compound & symmetry & system & theory & remark & result \\
\hline
Ga2Al5BAs8 & Fmm2 & neutral As vacancy (VAs) (site 2 of 4), 32-atom cell & DFT (r2SCAN) & doubtful & net μ_spin per cell 1 μB \\
Mo2SSe2Te & P3m1 & Cl substituting for Se (site 1 of 2), 25% Cl & rev-vdW-DF2 & - & net μ_spin per cell 1 μB; maximum site-projected spin moment 0.780 μB \\
CaTlTeI & R3m & neutral I self-interstitial (I_i), 28-atom cell & rVV10 & doubtful & net μ_spin per cell 0.250 μB; maximum site-projected spin moment 0.085 μB \\
Mn-Ni-Pd-Ga compound Mn2NiPd9Ga2 & Cm & close pair & DFT-PBEsol & doubtful & net μ_spin per cell 16.48 μB; energy of the pair relative to the two isolated defects 0.031 eV \\